Simulation summary

According to rev-vdW-DF2//r2SCAN+rVV10, XeF2 adsorbed on Si(110), with one H on each top Si atom (coverage 0.80 per nm², reacted: split into Xe (unbound) and 2 × F (on Si), 2 Xe-F bonds opened) (remark: not checked against measurements; other products may be lower) has a reactive adsorption energy from the gas (negative if exothermic) of -5.97 eV.
At the DFT-r2SCAN level, heavily Al-doped Si3Ge (P-4m2) with 0.694% substitution on the Si sublattice (2.5×10²⁰ cm⁻³) (ordered alloy, periodic array of neutral dopants, site beside 2 Si and 2 Ge, at the undoped r2SCAN lattice, site symmetry mm2, no spin-orbit coupling) (remark: not checked against measurements; another form is close in energy, and other methods may prefer it) shows a Fermi level below the valence band edge (undoped host with as many holes in jellium) of 0.147 eV.
According to HSE06 on r2SCAN geometries, an O atom (bonded to 2 In and 2 Ga; to 1 In and 2 Ga without the defect; 3.54 Å from the defect) at interstitial H (charge -1; as a hydroxyl; nearest metals Ga at 2.3 Å, In at 2.4 Å, Ga at 2.6 Å, Zn at 2.6 Å and In at 2.6 Å) in amorphous In-Ga-Zn oxide (In:Ga:Zn = 1:2:1) (remark: such values missed their lab check; a learned potential made the glass; metals trap two of the electrons, and in HSE06 such forms are almost never as stable as charge +1; includes a lasting rearrangement of the glass) has a quadrupole coupling C_Q of ¹⁷O of -3.67 MHz.
At the scalar-relativistic r2SCAN level, an isolated pair of neutral Cr and Pd atoms (lowest electronic state found) shows an energy of the next electron configuration found above the lowest (0.25 Å apart) of 0.47 eV, an energy of the next electron configuration found above the lowest (0.35 Å apart) of 0.60 eV, an energy of the next electron configuration found above the lowest (0.4 Å apart) of 0.45 eV, an energy of the next electron configuration found above the lowest (0.45 Å apart) of 0.06 eV, an energy of the next electron configuration found above the lowest (0.5 Å apart) of 0.03 eV and an energy of the next electron configuration found above the lowest (0.6 Å apart) of 0.01 eV.
At the r2SCAN ΔSCF on r2SCAN+rVV10 geometries level, an N atom (bonded to 2 C, and to Zn of the surface) of intact adsorbed pyridine on a-InGaZnO4 (6.9 OH/nm²) (coverage 0.86 per nm²) (remark: its lab check passed, but had no case like this; one small patch, and a learned potential made the glass; the surface is metastable, as it has a lower form; a bond of the surface opens) shows a core-level N 1s binding energy (from the vacuum level of the adsorbate-free surface, calibrated to one measured line) of 404.66 eV.
At the PBE0-D3(BJ)/SMD//B3LYP-D4 level, the oxidation of the Si-H bond in the SiGe cluster model Si(GeH3)(SiH3)(OH)-H by aqueous peracetic acid (3 further explicit waters, etchant at 1 mol/L, multistep oxidation) (remark: this method missed its lab check) shows a Gibbs energy of the reactant complex relative to the separated reactants (25 °C) of 14.4 kJ/mol, a Gibbs energy of the first intermediate relative to the separated reactants (adduct, 25 °C) of 69.3 kJ/mol, a Gibbs energy of the second intermediate relative to the separated reactants (adduct, 25 °C) of 39.4 kJ/mol, a Gibbs energy of the third transition state relative to the separated reactants (H-O forms, Si-H breaks, O-O breaks and 3 H transfers, 25 °C) of 86.1 kJ/mol and a Gibbs energy of the product complex relative to the separated reactants (25 °C) of -424.0 kJ/mol.
According to RPBE, interstitial Os in OsSi [Pm-3m] (remark: not checked against measurements) has an effective formation energy (stoichiometric crystal at 300 °C) of 7.87 eV.
At the scalar-relativistic LDA level, the Xe + Lu system (two neutral atoms in free space) (lowest electronic state found, classical scattering by the repulsive part of the potential, by centre-of-mass energy) (remark: not checked against measurements) shows a momentum-transfer cross section (at 100 eV) of 5.90 Å², a momentum-transfer cross section (at 300 eV) of 3.69 Å², a momentum-transfer cross section (at 1000 eV) of 2.07 Å² and a momentum-transfer cross section (at 3000 eV) of 1.17 Å².
At the r2SCAN+rVV10//rev-vdW-DF2 level, the reaction MoH2* + H* → MoH* + H2* on Mo/N-terminated β-Mo2N(001) (remark: this method puts whole depositions too far uphill) shows a reaction energy (each species adsorbed separately) of 0.91 eV.
According to r2SCAN+rVV10, a (0001) slab in vacuum with 7 cation layers cleaved from bulk wurtzite ZnO (space group P6_3mc) (bare) (remark: not checked against measurements; unsure, as the film's gap is nearly or fully closed in r2SCAN+rVV10; rough) has an energy of a triplet state above the singlet of 2.6 eV.
According to r2SCAN+rVV10, the reaction Si-O + HCl → Si-Cl + H-O of one molecule with one Si-O bond in amorphous Si-O-C network in which 9% of the atoms are C and none are H (model stoichiometry Si42C10O64) (at one 1.7 Å bond picked for a low transition state, with the attacked Si bonded to 3 O and 1 C, and the leaving O to 2 Si at an angle of 125° to the bond) (remark: this method missed its lab check on reaction energies; the glass is a bond-switching model) has a free energy of reaction (each gas at 1 bar, 25 °C) of -0.41 eV, a free energy of reaction (each gas at 1 bar, 400 °C) of 0.17 eV and a free energy of reaction (each gas at 1 bar, 900 °C) of 0.90 eV.
At the r2SCAN-D4//ωB97X-D3(BJ) level, the gas-phase ion-pair formation e⁻ + SnCl3(StBu) → SnCl2(StBu)⁺ + Cl⁻ + e⁻ (remark: not checked against measurements) shows a thermochemical threshold energy at 0 K of 7.56 eV.
According to DFT-r2SCAN, an extra Cu atom in hydrogenated amorphous silicon carbonitride (SiCN:H) with 39% H (charge 0, mean over cells' lowest sites) (remark: not checked against measurements; the glass is a bond-switching model) has a solution energy (against bulk Cu) of 1.97 eV and a solution energy (against a free Cu atom) of -1.93 eV.
According to B3LYP-D4/C-PCM with 12 explicit outer waters, aqueous C4H5NO2 (singlet, protonated at amide N; ligand, in any protonation state: succinimidate) has a mean number of hydrogen bonds donated to the outer waters of 1 and a mean number of hydrogen bonds accepted from the outer waters of 3.3.
According to PBEsol on r2SCAN geometries, dissolved Zn in TaSi2 [P6222] (rich limits set by the pure elements or spontaneous vacancies, ignoring other compounds) (remark: the same calculation in r2SCAN missed its lab check) has an equilibrium activation energy of diffusion by Si vacancies, from its most stable site (Ta-rich) of 2.31 eV and an equilibrium activation energy of diffusion by Si vacancies, from its most stable site (Si-rich) of 3.18 eV.
At the RPBE//r2SCAN+rVV10 level, the reaction Zr* + PMe3(g) → Zr(PMe3)* at a top Zr atom (originally bonded to 6 F) on ZrF4 (β polymorph), (-111) surface (1.80 nm² cell) (remark: not checked against measurements; a state may be metastable) shows a reaction energy of the ligand's uptake of -0.23 eV.